First-principles data

Crystal & Symmetry & Theory & Calculated band gap [eV] \\
\hline
cubic KCdF3 & Pm-3m & BLYP & 3.08 \\